MgZnBeO3 (space group P61) | r2SCAN meta-GGA | crystallographic density D_x 4.19 g/cm^3 | energy above the convex hull of competing phases 67 meV per atom | cohesive energy (E_coh) 5.05 eV per atom
GaSn2O3(BO3) (space group Pc) | r2SCAN+rVV10 | crystallographic density D_x 5.97 g/cm^3 | cohesive energy (E_coh) 5.35 eV per atom
trigonal Cu₃Co₄O₇ (space group P3m1) | r2SCAN+U | crystallographic density D_x 6.32 g/cm^3 | energy above the convex hull of competing phases 36 meV per atom
tetragonal Ta₅Re₂Os₈Al₅ (space group P4/mmm) | r2SCAN meta-GGA | crystallographic density D_x 16.39 g/cm^3 | energy above the convex hull of competing phases 60 meV per atom | cohesive energy (E_coh) 7.44 eV per atom | electronic density of states at the Fermi level N(E_F) 0.34 per eV per atom
trigonal Rh₂GaB (space group P3̄m1) | r2SCAN meta-GGA | crystallographic density D_x 9.46 g/cm^3 | cohesive energy (E_coh) 5.43 eV per atom | electronic density of states at the Fermi level N(E_F) 0.412 per eV per atom
orthorhombic Tl₂TeO₆ (space group Pbcn) | r2SCAN+rVV10 | crystallographic density D_x 8.95 g/cm^3 | energy above the convex hull of competing phases 37 meV per atom | cohesive energy (E_coh) 3.68 eV per atom
monoclinic RhTaMoO₇ (space group P2₁/c) | r2SCAN+rVV10 | crystallographic density D_x 7.23 g/cm^3 | energy above the convex hull of competing phases 33 meV per atom | cohesive energy (E_coh) 6.16 eV per atom
orthorhombic Ba₂Fe₃O₇ (space group Cmc2₁) | r2SCAN meta-GGA | crystallographic density D_x 4.01 g/cm^3 | energy above the convex hull of competing phases 150 meV per atom | cohesive energy (E_coh) 5.23 eV per atom
triclinic ScVMoO₇ (space group P1̄) | r2SCAN+rVV10 | crystallographic density D_x 3.34 g/cm^3 | energy above the convex hull of competing phases 24 meV per atom | cohesive energy (E_coh) 6.23 eV per atom
tetragonal Fe₃Si₅ (space group I4/mcm), no spin | r2SCAN meta-GGA | crystallographic density D_x 5.08 g/cm^3 | cohesive energy (E_coh) 4.49 eV per atom | electronic density of states at the Fermi level N(E_F) 0.018 per eV per atom
CuTaO3 (space group C2/m) | r2SCAN meta-GGA | crystallographic density D_x 7.07 g/cm^3 | energy above the convex hull of competing phases 42 meV per atom | cohesive energy (E_coh) 6.35 eV per atom
monoclinic Mo₂SiO₇ (space group C2) | r2SCAN+rVV10 | crystallographic density D_x 4.59 g/cm^3 | energy above the convex hull of competing phases 57 meV per atom | cohesive energy (E_coh) 6.03 eV per atom | electronic density of states at the Fermi level N(E_F) 0.26 per eV per atom